{"compound": "a bilayer of ZrSSe (Se-Zr-S from the bottom) on SnS2 in AbC CbA stacking", "system": "sites lettered from the bottom, anions in capitals, strained to a common lattice", "method": "optB86b-vdW", "remark": "not checked against measurements; sensitive to the choice of valence shells", "relative stacking energy (AbC AcB set to zero) [meV per unit cell]": 70.19, "van der Waals gap (distance between facing atomic planes) [Å]": 3.618}
{"compound": "an antiparallel bilayer of CdBr2 with its upper layer shifted 1/6 of the cell's long diagonal from AbC CbA stacking", "system": "sites lettered from the bottom, anions in capitals, AbC AcB is at 1/3", "method": "r2SCAN+rVV10", "remark": "not checked against measurements", "relative stacking energy (AbC AcB set to zero) [meV per unit cell]": 40.32, "van der Waals gap (distance between facing atomic planes) [Å]": 3.583, "potential step (top vacuum minus bottom vacuum) [mV]": -0.9}
{"compound": "an antiparallel bilayer of CdI2-type ZnBr2 on HfSe2 midway between AbC AcB and AbC BaC stacking", "system": "sites lettered from the bottom, anions in capitals, strained to a common lattice", "method": "LDA", "remark": "not checked against measurements", "relative stacking energy (AbC AcB set to zero) [meV per unit cell]": 18.49, "van der Waals gap (distance between facing atomic planes) [Å]": 3.175, "potential step (top vacuum minus bottom vacuum) [mV]": 123.2}
{"compound": "a bilayer of BiTeBr (Te-Bi-Br from the bottom) with its upper layer shifted 1/6 of the cell's long diagonal from AbC CbA stacking", "system": "sites lettered from the bottom, anions in capitals, AbC AcB is at 1/3", "method": "r2SCAN+rVV10", "remark": "not checked against measurements", "relative stacking energy (AbC AcB set to zero) [meV per unit cell]": 53.50, "van der Waals gap (distance between facing atomic planes) [Å]": 3.641, "potential step (top vacuum minus bottom vacuum) [mV]": -1575.3}
{"compound": "ZrSSe on PtSe2 with the S plane at the interface (S-Zr-Se upward), midway between AbC AcB and AbC BaC stacking", "system": "stacking listed bottom to top, anions in uppercase, layers strained to a common in-plane lattice constant", "method": "HSE06-D3(BJ) on r2SCAN+rVV10 geometries", "remark": "not checked against measurements; sensitive to the layer spacing, which this method didn't relax", "relative stacking energy (AbC AcB set to zero) [meV per unit cell]": 16.73}
{"compound": "PtSe2-supported SnSSe layer (Se-Sn-S upward) in AbC BaC registry", "system": "stacking listed bottom to top, anions in uppercase, layers strained to a common in-plane lattice constant", "method": "optB86b-vdW", "remark": "not checked against measurements; sensitive to the choice of valence shells", "relative stacking energy (AbC AcB set to zero) [meV per unit cell]": -3.11, "van der Waals gap (distance between facing atomic planes) [Å]": 3.011}
{"compound": "ZrSSe on ZrSe2 with the S plane at the interface (S-Zr-Se upward), midway between AbC AcB and AbC BaC stacking", "system": "stacking listed bottom to top, anions in uppercase, layers strained to a common in-plane lattice constant", "method": "r2SCAN+rVV10", "remark": "not checked against measurements", "relative stacking energy (AbC AcB set to zero) [meV per unit cell]": 12.41, "van der Waals gap (distance between facing atomic planes) [Å]": 3.200, "potential step (top vacuum minus bottom vacuum) [mV]": -77.5}
{"compound": "a bilayer of PtSSe (S-Pt-Se from the bottom) on ZrS2 in AbC BaC stacking", "system": "sites lettered from the bottom, anions in capitals, strained to a common lattice", "method": "HSE06-D3(BJ) on r2SCAN+rVV10 geometries", "remark": "not checked against measurements; sensitive to the layer spacing, which this method didn't relax", "relative stacking energy (AbC AcB set to zero) [meV per unit cell]": 6.51}
{"compound": "bilayer of ZrSSe (S-Zr-Se from the bottom) in AbC CbA stacking", "system": "anion positions in capital letters, lowest atomic plane first", "method": "r2SCAN+rVV10", "remark": "not checked against measurements", "relative stacking energy (AbC AcB set to zero) [meV per unit cell]": 63.57, "van der Waals gap (distance between facing atomic planes) [Å]": 3.630, "potential step (top vacuum minus bottom vacuum) [mV]": -159.4}
{"compound": "AbC BaC-stacked antiparallel heterobilayer of MgBr2 on ZrSe2", "system": "stacking listed bottom to top, anions in uppercase, layers strained to a common in-plane lattice constant", "method": "LDA", "remark": "not checked against measurements", "relative stacking energy (AbC AcB set to zero) [meV per unit cell]": 13.74, "van der Waals gap (distance between facing atomic planes) [Å]": 3.124, "potential step (top vacuum minus bottom vacuum) [mV]": 94.9, "rigid-layer shear mode frequency [cm^-1]": 12.0, "rigid-layer compressional mode frequency [cm^-1]": 31.3}
{"compound": "bilayer of SnSSe (S-Sn-Se from the bottom) midway between AbC AcB and AbC BaC stacking", "system": "anion positions in capital letters, lowest atomic plane first", "method": "optB86b-vdW", "remark": "not checked against measurements; sensitive to the choice of valence shells", "relative stacking energy (AbC AcB set to zero) [meV per unit cell]": 16.45, "van der Waals gap (distance between facing atomic planes) [Å]": 3.092}
{"compound": "AbC BaC-stacked antiparallel heterobilayer of MgBr2 on HfSe2", "system": "stacking listed bottom to top, anions in uppercase, layers strained to a common in-plane lattice constant", "method": "LDA", "remark": "not checked against measurements", "relative stacking energy (AbC AcB set to zero) [meV per unit cell]": 11.24, "van der Waals gap (distance between facing atomic planes) [Å]": 3.139, "potential step (top vacuum minus bottom vacuum) [mV]": 84.6, "rigid-layer shear mode frequency [cm^-1]": 11.5, "rigid-layer compressional mode frequency [cm^-1]": 29.2}